Calculated properties

formula  case  theory  remark  result
amorphous SiO₂ with 4.1×10¹⁴ OH/cm²  reaction Ru(PhEt)(Et-chd) → Ru(PhEt)* + Et-chd (Ru(PhEt)(Et-chd) = (1-ethyl-1,4-cyclohexadiene)(ethylbenzene)ruthenium) at a full inhibitor layer of trimethoxy(propyl)silane (bound by Si(nPr)(OMe)3 + H* → SiC5H13O2* + CH4O; 2.8 per nm²), less one molecule per cell,, 1.45 nm² cell, gas at 10 Pa  transition-state theory on rev-vdW-DF2//r2SCAN+rVV10  not checked against measurements; no saddle was found; one patch of a glass that a learned potential made; the products lie above the transition state; the slab has a lower form; with estimated vibrations  log₁₀ of the net reaction rate per surface site (s⁻¹) at 150 °C, side reactions ignored -28.6; log₁₀ of the net reaction rate per surface site (s⁻¹) at 250 °C, side reactions ignored -22.4; log₁₀ of the net reaction rate per surface site (s⁻¹) at 350 °C, side reactions ignored -18.1
amorphous Si₃N₄ surface with 4.3 NH₂ nm⁻² and 4.3 NH nm⁻²  reaction [C2H3O2]* + Ti(NMe2)4 → NMe2* + [C2H3O2]Ti(NMe2)3 (Ti(NMe2)4 = tetrakis(dimethylamido)titanium) at a full inhibitor layer of acetic acid (bound by AcOH + NH2* → C2H3O2* + NH3; 4.3 per nm²), less one molecule per cell,, 1.16 nm² cell, gas at 10 Pa  transition-state theory on rev-vdW-DF2//r2SCAN+rVV10  not checked against measurements; its edge-sharing tetrahedra may be unusually reactive; one patch of a glass that a learned potential made; the slab has a lower form; with estimated vibrations  log₁₀ of the net reaction rate per surface site (s⁻¹) at 150 °C, side reactions ignored -30.6; log₁₀ of the net reaction rate per surface site (s⁻¹) at 250 °C, side reactions ignored -25.5; log₁₀ of the net reaction rate per surface site (s⁻¹) at 350 °C, side reactions ignored -22.1
bare Ru(10-10) surface  reaction MoO2Cl2 → MoO2Cl* + Cl*, 0.92 nm² cell, gas at 10 Pa  transition-state theory on r2SCAN+rVV10  this method missed its lab check on sticking probabilities; no saddle was found; r2SCAN+rVV10's magnetism here may be an artefact; the path is probably at a poor site; the product can fall back, so it assumes a further step that takes 1 s  log₁₀ of the net reaction rate per surface site (s⁻¹) at 150 °C, side reactions ignored -3.6; log₁₀ of the net reaction rate per surface site (s⁻¹) at 250 °C, side reactions ignored -2.9; log₁₀ of the net reaction rate per surface site (s⁻¹) at 350 °C, side reactions ignored -2.4; log₁₀ of the net reaction rate per surface site (s⁻¹) at 450 °C, side reactions ignored -2.0
amorphous Al₂O₃ with 7.2×10¹⁴ OH/cm²  reaction PhSH → SPh* + H* (by S-H scission; PhSH = benzenethiol), 1.11 nm² cell, gas at 10 Pa  transition-state theory on ωB97M-V//r2SCAN+rVV10  r2SCAN+rVV10 missed its lab check on sticking probabilities; one patch of a glass that a learned potential made; the product can fall back, so it assumes a further step that takes 1 s; the slab has a lower form; with estimated vibrations  log₁₀ of the net reaction rate per surface site (s⁻¹) at 150 °C, side reactions ignored -4.4; log₁₀ of the net reaction rate per surface site (s⁻¹) at 250 °C, side reactions ignored -6.5; log₁₀ of the net reaction rate per surface site (s⁻¹) at 350 °C, side reactions ignored -7.9; log₁₀ of the net reaction rate per surface site (s⁻¹) at 450 °C, side reactions ignored -8.9